Relaxed structures from a DFT study of the step N-H* + SiMe3(NMe2) → N-SiMe3* + HNMe2 on β-Si3N4(10-10) with 4.5 NH2 and 4.5 NH per nm²

They can include metastable forms, forms that only their symmetry keeps from distorting, and reference structures, such as a clean host or a free molecule. Many lattices were held, and may come from another functional. Learned potentials proposed many of the starting structures, and made any amorphous part.

A slab (3 C, 38 H, 54 N and 37 Si atoms), relaxed in r2SCAN+rVV10 with the first 48 atoms held:
132
Lattice="11.5584 0 0 -1.5723 11.451 0 0 0 22" pbc="T T F"
H 10.956 0.417 4.75
H 8.768 2.326 4.75
H 6.58 4.234 4.75
H 4.391 6.142 4.75
H 2.203 8.051 4.75
H 0.014 9.96 4.75
H 4.838 0.961 5.909
H 2.649 2.87 5.909
H 0.461 4.778 5.909
H 9.831 6.686 5.909
H 7.642 8.595 5.909
H 5.454 10.504 5.909
Si 10.872 0.317 6.227
Si 8.683 2.225 6.227
Si 6.495 4.134 6.227
Si 4.306 6.042 6.227
Si 2.118 7.951 6.227
Si -0.071 9.859 6.227
N 5.232 0.477 6.706
N 9.247 0.663 6.725
N 3.044 2.386 6.706
N 7.058 2.571 6.725
N 0.855 4.294 6.706
N 4.87 4.48 6.725
N 10.225 6.203 6.706
N 2.681 6.388 6.725
N 8.037 8.111 6.706
N 0.493 8.297 6.725
N 5.848 10.02 6.706
N 9.863 10.205 6.725
N 0.355 1.511 6.929
N 9.725 3.42 6.929
N 7.536 5.328 6.929
N 5.348 7.237 6.929
N 3.159 9.145 6.929
N 0.971 11.054 6.929
Si 1.998 1.186 7.379
Si -0.19 3.095 7.379
Si 9.18 5.004 7.379
Si 6.991 6.912 7.379
Si 4.802 8.82 7.379
Si 2.614 10.729 7.379
Si 6.138 1.516 7.747
Si 3.95 3.425 7.747
Si 1.761 5.333 7.747
Si -0.427 7.242 7.747
Si 8.943 9.15 7.747
Si 6.754 11.059 7.747
N 7.254 0.604 8.689
N 5.062 2.508 8.694
N 2.873 4.413 8.69
N 0.684 6.33 8.694
N 10.062 8.235 8.696
N 7.861 10.138 8.69
N 2.124 1.265 9.11
N -0.061 3.178 9.11
N 9.309 5.087 9.109
N 7.117 6.994 9.111
N 4.923 8.893 9.111
N 2.736 10.803 9.112
Si 3.241 0.344 10.064
Si 1.055 2.255 10.062
Si 10.428 4.167 10.061
Si 8.24 6.076 10.062
Si 6.047 7.981 10.064
Si 3.858 9.887 10.065
Si 7.378 0.733 10.412
Si 5.187 2.638 10.419
Si 2.996 4.543 10.412
Si 0.808 6.464 10.418
Si 10.19 8.366 10.423
Si 7.988 10.271 10.412
N 9.012 0.399 10.884
N 6.822 2.308 10.89
N 4.632 4.215 10.889
N 2.444 6.123 10.857
N 0.269 8.04 10.93
N 9.624 9.942 10.863
N 4.77 10.968 11.039
N 0.166 1.217 11.13
N 4.146 1.425 11.053
N 9.536 3.126 11.123
N 1.957 3.333 11.057
N 7.347 5.037 11.126
N -0.227 5.245 11.056
N 5.159 6.945 11.14
N 9.149 7.15 11.055
N 6.951 9.059 11.055
N 0.78 10.765 11.139
N 2.979 8.852 11.153
Si 10.091 1.549 11.598
Si 7.905 3.459 11.596
Si 5.715 5.363 11.601
Si 3.518 7.258 11.585
Si -0.861 11.084 11.589
Si 1.357 9.204 11.65
H 4.501 0.985 11.894
H 2.341 2.875 11.875
H 0.16 4.782 11.869
H 9.523 6.693 11.879
H 7.319 8.614 11.888
H 5.141 10.525 11.87
N 10.026 1.283 13.305
N 7.85 3.191 13.304
N 5.663 5.085 13.307
N 3.397 6.886 13.271
N -0.988 10.764 13.281
N 1.306 9.062 13.372
H 2.454 7.01 13.623
H 0.318 9.127 13.633
H 9.633 10.974 13.615
H 4.005 11.088 13.612
H 9.121 1.544 13.69
H 6.94 3.435 13.687
H 4.744 5.295 13.687
H 4.555 9.417 13.669
H 10.749 1.759 13.833
H 8.557 3.701 13.824
H 6.355 5.604 13.836
H 4.021 7.399 13.882
H -0.336 11.281 13.858
C 3.997 10.178 14.218
H 3.037 0.645 14.634
Si 2.246 9.714 14.681
H 4.548 10.401 15.138
C 1.511 11.296 15.382
H 0.512 11.154 15.804
H 2.77 7.559 15.883
C 2.243 8.491 16.102
H 3.724 0.208 16.192
H 1.215 8.226 16.369
H 2.706 8.932 16.99

A slab (3 C, 38 H, 54 N and 37 Si atoms), relaxed in rev-vdW-DF2 with the first 48 atoms held:
132
Lattice="11.5584 0 0 -1.5723 11.451 0 0 0 22" pbc="T T F"
H 10.956 0.417 4.75
H 8.768 2.326 4.75
H 6.58 4.234 4.75
H 4.391 6.142 4.75
H 2.203 8.051 4.75
H 0.014 9.96 4.75
H 4.838 0.961 5.909
H 2.649 2.87 5.909
H 0.461 4.778 5.909
H 9.831 6.686 5.909
H 7.642 8.595 5.909
H 5.454 10.504 5.909
Si 10.872 0.317 6.227
Si 8.683 2.225 6.227
Si 6.495 4.134 6.227
Si 4.306 6.042 6.227
Si 2.118 7.951 6.227
Si -0.071 9.859 6.227
N 5.232 0.477 6.706
N 9.247 0.663 6.725
N 3.044 2.386 6.706
N 7.058 2.571 6.725
N 0.855 4.294 6.706
N 4.87 4.48 6.725
N 10.225 6.203 6.706
N 2.681 6.388 6.725
N 8.037 8.111 6.706
N 0.493 8.297 6.725
N 5.848 10.02 6.706
N 9.863 10.205 6.725
N 0.355 1.511 6.929
N 9.725 3.42 6.929
N 7.536 5.328 6.929
N 5.348 7.237 6.929
N 3.159 9.145 6.929
N 0.971 11.054 6.929
Si 1.998 1.186 7.379
Si -0.19 3.095 7.379
Si 9.18 5.004 7.379
Si 6.991 6.912 7.379
Si 4.802 8.82 7.379
Si 2.614 10.729 7.379
Si 6.138 1.516 7.747
Si 3.95 3.425 7.747
Si 1.761 5.333 7.747
Si -0.427 7.242 7.747
Si 8.943 9.15 7.747
Si 6.754 11.059 7.747
N 7.255 0.605 8.701
N 5.063 2.509 8.706
N 2.874 4.413 8.702
N 0.685 6.331 8.706
N 10.063 8.235 8.708
N 7.862 10.139 8.702
N 2.126 1.266 9.123
N -0.059 3.178 9.122
N 9.311 5.088 9.121
N 7.12 6.995 9.123
N 4.926 8.895 9.123
N 2.739 10.805 9.124
Si 3.251 0.354 10.088
Si 1.064 2.264 10.087
Si 10.437 4.176 10.085
Si 8.249 6.086 10.086
Si 6.057 7.991 10.088
Si 3.868 9.896 10.088
Si 7.392 0.747 10.432
Si 5.201 2.652 10.439
Si 3.01 4.557 10.432
Si 0.821 6.479 10.438
Si 10.204 8.38 10.443
Si 8.002 10.286 10.432
N 9.031 0.419 10.905
N 6.841 2.327 10.912
N 4.65 4.235 10.911
N 2.462 6.143 10.876
N 9.644 9.962 10.881
N 0.287 8.06 10.953
N 4.157 1.438 11.089
N 1.968 3.346 11.093
N -0.217 5.258 11.091
N 9.16 7.164 11.091
N 6.963 9.072 11.091
N 4.781 10.981 11.074
N 0.187 1.237 11.19
N 9.556 3.146 11.182
N 7.368 5.057 11.184
N 5.179 6.965 11.196
N 2.999 8.872 11.207
N 0.8 10.785 11.197
Si 3.532 7.271 11.637
Si -0.846 11.095 11.643
Si 10.106 1.561 11.655
Si 7.92 3.472 11.652
Si 5.73 5.377 11.656
Si 1.372 9.217 11.706
H 4.525 0.985 11.929
H 2.365 2.874 11.91
H 0.185 4.781 11.903
H 9.547 6.693 11.913
H 7.346 8.611 11.92
H 5.167 10.523 11.902
N 3.39 6.873 13.328
N -0.998 10.743 13.34
N 10.017 1.267 13.369
N 7.844 3.179 13.368
N 5.657 5.075 13.37
N 1.31 9.056 13.437
H 9.096 1.53 13.743
H 6.917 3.423 13.74
H 4.72 5.28 13.737
H 2.432 7.001 13.669
H 0.31 9.124 13.695
H 4.579 9.41 13.726
H 9.603 10.945 13.658
H 4.035 11.1 13.658
H 10.737 1.748 13.916
H 8.546 3.698 13.905
H 6.342 5.605 13.918
H -0.362 11.275 13.939
H 4.01 7.392 13.954
C 4.024 10.186 14.276
H 3.041 0.673 14.656
Si 2.26 9.731 14.747
H 4.582 10.413 15.201
C 1.526 11.336 15.428
H 0.524 11.196 15.868
H 2.773 7.565 15.96
H 3.752 0.269 16.23
C 2.249 8.508 16.183
H 1.209 8.249 16.451
H 2.72 8.951 17.077

A slab (3 C, 38 H, 54 N and 37 Si atoms), relaxed in PBEsol with the first 48 atoms held:
132
Lattice="11.5584 0 0 -1.5723 11.451 0 0 0 22" pbc="T T F"
H 10.956 0.417 4.75
H 8.768 2.326 4.75
H 6.58 4.234 4.75
H 4.391 6.142 4.75
H 2.203 8.051 4.75
H 0.014 9.96 4.75
H 4.838 0.961 5.909
H 2.649 2.87 5.909
H 0.461 4.778 5.909
H 9.831 6.686 5.909
H 7.642 8.595 5.909
H 5.454 10.504 5.909
Si 10.872 0.317 6.227
Si 8.683 2.225 6.227
Si 6.495 4.134 6.227
Si 4.306 6.042 6.227
Si 2.118 7.951 6.227
Si -0.071 9.859 6.227
N 5.232 0.477 6.706
N 9.247 0.663 6.725
N 3.044 2.386 6.706
N 7.058 2.571 6.725
N 0.855 4.294 6.706
N 4.87 4.48 6.725
N 10.225 6.203 6.706
N 2.681 6.388 6.725
N 8.037 8.111 6.706
N 0.493 8.297 6.725
N 5.848 10.02 6.706
N 9.863 10.205 6.725
N 0.355 1.511 6.929
N 9.725 3.42 6.929
N 7.536 5.328 6.929
N 5.348 7.237 6.929
N 3.159 9.145 6.929
N 0.971 11.054 6.929
Si 1.998 1.186 7.379
Si -0.19 3.095 7.379
Si 9.18 5.004 7.379
Si 6.991 6.912 7.379
Si 4.802 8.82 7.379
Si 2.614 10.729 7.379
Si 6.138 1.516 7.747
Si 3.95 3.425 7.747
Si 1.761 5.333 7.747
Si -0.427 7.242 7.747
Si 8.943 9.15 7.747
Si 6.754 11.059 7.747
N 7.254 0.604 8.698
N 5.065 2.511 8.701
N 2.876 4.417 8.697
N 0.688 6.334 8.701
N 10.065 8.239 8.704
N 7.865 10.142 8.697
N 2.128 1.267 9.118
N -0.056 3.181 9.117
N 9.314 5.09 9.117
N 7.122 6.996 9.118
N 4.926 8.896 9.12
N 2.74 10.804 9.12
Si 3.244 0.346 10.079
Si 1.059 2.258 10.076
Si 10.432 4.171 10.076
Si 8.245 6.08 10.076
Si 6.051 7.984 10.079
Si 3.86 9.888 10.081
Si 7.38 0.733 10.428
Si 5.189 2.638 10.432
Si 2.999 4.543 10.426
Si 0.81 6.466 10.433
Si 10.194 8.368 10.438
Si 7.991 10.271 10.427
N 9.013 0.398 10.904
N 6.824 2.307 10.911
N 4.634 4.215 10.909
N 2.446 6.122 10.881
N 0.272 8.042 10.949
N 9.627 9.943 10.888
N 4.149 1.422 11.09
N 9.54 3.128 11.145
N 1.964 3.328 11.095
N 7.352 5.039 11.148
N -0.219 5.238 11.094
N 9.16 7.143 11.092
N 6.962 9.05 11.091
N 4.772 10.965 11.077
N 0.169 1.219 11.152
N 5.163 6.946 11.162
N 2.984 8.854 11.183
N 0.784 10.765 11.162
Si 10.094 1.549 11.629
Si 7.909 3.46 11.628
Si 5.719 5.363 11.631
Si 3.522 7.259 11.619
Si -0.856 11.087 11.623
Si 1.36 9.204 11.69
H 4.611 0.905 11.845
H 2.452 2.794 11.824
H 0.279 4.698 11.813
H 9.639 6.61 11.828
H 7.437 8.528 11.836
H 5.21 10.468 11.86
N 10.014 1.285 13.344
N 7.843 3.198 13.345
N 5.656 5.086 13.346
N 3.398 6.892 13.315
N -0.984 10.784 13.326
N 1.284 9.065 13.416
H 9.629 11.047 13.65
H 3.995 11.064 13.64
H 9.088 1.577 13.699
H 6.915 3.481 13.701
H 4.717 5.334 13.696
H 2.437 7.03 13.65
H 0.28 9.206 13.651
H 4.562 9.39 13.77
H 10.728 1.804 13.865
H 8.549 3.738 13.855
H 6.342 5.642 13.867
H 4.007 7.456 13.915
H -0.309 11.307 13.891
C 3.985 10.172 14.289
H 3.016 0.641 14.728
Si 2.23 9.699 14.745
H 4.527 10.434 15.215
C 1.472 11.268 15.464
H 2.737 7.505 15.906
H 0.455 11.108 15.862
C 2.233 8.453 16.153
H 3.669 0.165 16.306
H 1.198 8.208 16.448
H 2.737 8.88 17.039

A slab (3 C, 38 H, 54 N and 37 Si atoms), relaxed in HSE06-D3(BJ) with the first 48 atoms held:
132
Lattice="11.5584 0 0 -1.5723 11.451 0 0 0 22" pbc="T T F"
H 10.956 0.417 4.75
H 8.768 2.326 4.75
H 6.58 4.234 4.75
H 4.391 6.142 4.75
H 2.203 8.051 4.75
H 0.014 9.96 4.75
H 4.838 0.961 5.909
H 2.649 2.87 5.909
H 0.461 4.778 5.909
H 9.831 6.686 5.909
H 7.642 8.595 5.909
H 5.454 10.504 5.909
Si 10.872 0.317 6.227
Si 8.683 2.225 6.227
Si 6.495 4.134 6.227
Si 4.306 6.042 6.227
Si 2.118 7.951 6.227
Si -0.071 9.859 6.227
N 5.232 0.477 6.706
N 9.247 0.663 6.725
N 3.044 2.386 6.706
N 7.058 2.571 6.725
N 0.855 4.294 6.706
N 4.87 4.48 6.725
N 10.225 6.203 6.706
N 2.681 6.388 6.725
N 8.037 8.111 6.706
N 0.493 8.297 6.725
N 5.848 10.02 6.706
N 9.863 10.205 6.725
N 0.355 1.511 6.929
N 9.725 3.42 6.929
N 7.536 5.328 6.929
N 5.348 7.237 6.929
N 3.159 9.145 6.929
N 0.971 11.054 6.929
Si 1.998 1.186 7.379
Si -0.19 3.095 7.379
Si 9.18 5.004 7.379
Si 6.991 6.912 7.379
Si 4.802 8.82 7.379
Si 2.614 10.729 7.379
Si 6.138 1.516 7.747
Si 3.95 3.425 7.747
Si 1.761 5.333 7.747
Si -0.427 7.242 7.747
Si 8.943 9.15 7.747
Si 6.754 11.059 7.747
N 7.253 0.603 8.68
N 5.062 2.506 8.685
N 2.873 4.412 8.681
N 0.683 6.329 8.685
N 10.062 8.233 8.687
N 7.861 10.137 8.68
N 2.13 1.272 9.101
N -0.054 3.185 9.1
N 9.315 5.095 9.1
N 7.124 7.001 9.101
N 4.929 8.9 9.102
N 2.742 10.81 9.103
Si 3.242 0.346 10.045
Si 1.057 2.257 10.043
Si 10.429 4.169 10.041
Si 8.241 6.079 10.042
Si 6.049 7.984 10.044
Si 3.86 9.889 10.045
Si 7.372 0.727 10.396
Si 5.182 2.631 10.403
Si 2.991 4.536 10.396
Si 0.802 6.459 10.402
Si 10.185 8.36 10.407
Si 7.983 10.265 10.395
N 2.436 6.115 10.834
N 9.617 9.934 10.838
N 9.005 0.391 10.861
N 6.815 2.299 10.868
N 4.624 4.207 10.867
N 0.262 8.033 10.908
N 4.143 1.421 11.04
N 1.955 3.329 11.044
N -0.23 5.24 11.042
N 9.147 7.146 11.042
N 6.949 9.054 11.042
N 4.768 10.964 11.025
N 0.156 1.208 11.082
N 9.526 3.117 11.073
N 7.337 5.027 11.076
N 5.149 6.936 11.089
N 2.969 8.843 11.104
N 0.77 10.755 11.09
Si 3.514 7.255 11.538
Si -0.866 11.079 11.542
Si 10.086 1.545 11.553
Si 7.9 3.455 11.55
Si 5.71 5.36 11.555
Si 1.352 9.201 11.604
H 2.351 2.863 11.849
H 0.17 4.77 11.843
H 5.149 10.514 11.843
H 4.507 0.976 11.87
H 9.532 6.681 11.853
H 7.33 8.602 11.861
N 3.403 6.901 13.225
N -0.985 10.78 13.236
N 10.029 1.3 13.261
N 7.856 3.211 13.26
N 5.67 5.104 13.263
N 1.309 9.078 13.324
H 9.126 1.565 13.643
H 6.948 3.459 13.642
H 4.752 5.317 13.64
H 2.462 7.013 13.578
H 0.323 9.147 13.585
H 4.559 9.419 13.639
H 9.639 10.993 13.57
H 4.023 11.094 13.575
H 10.752 1.785 13.776
H 8.564 3.729 13.765
H 6.36 5.635 13.778
H 4.024 7.423 13.826
H -0.33 11.301 13.802
C 4.004 10.186 14.18
H 3.046 0.662 14.575
Si 2.248 9.729 14.628
H 4.546 10.403 15.106
C 1.515 11.316 15.324
H 0.515 11.172 15.741
H 2.756 7.572 15.826
H 3.727 0.224 16.136
C 2.235 8.506 16.05
H 1.205 8.249 16.315
H 2.703 8.943 16.937
